InSn (space group Pm3̄m) | PBEsol | atomic volume 26.1 Å^3/atom